Formula	Symmetry	Theory	Calculated band gap [eV]
thortveitite (scandium disilicate)	C2/m	r2SCAN0	7.6
cubic perovskite CsCaF3	Pm-3m	hybrid DFT (HSE06)	9.2